compound  symmetry  system  method  result
BaCo(CO3)2  R-3  -  r²SCAN  density ρ 4.26 g/cm^3; energy relative to competing phases 26 meV per atom; cohesive energy per atom 5.79 eV atom⁻¹
VTiPb2O6  I4mm, no. 107  -  r2SCAN+U  bulk modulus 70 GPa
KMgAs  P4/nmm  -  r²SCAN  density ρ 2.85 g/cm^3
SrAgP  P63/mmc  temperature: 300  Boltzmann equation in PET-MAD, on a structure that the potential relaxed and DFT didn't  average lattice thermal conductivity at 300 K from the Boltzmann transport equation with a machine-learned potential 3.84 W/(m·K); κ_L along the highest-κ_L direction (BTE, MLIP, 300 K) 4.06 W/(m·K); MLIP-BTE phonon thermal conductivity at 300 K, minimised over all directions 3.40 W/(m·K); ratio of maximum to minimum directional lattice thermal conductivity at 300 K from the Boltzmann transport equation with a machine learning interatomic potential 1.19; κ_L,avg (300 K, isotopically pure, BTE, MLIP) 3.87 W/(m·K); MLIP-BTE average phonon linewidth normalized by frequency at 300 K 1.4 %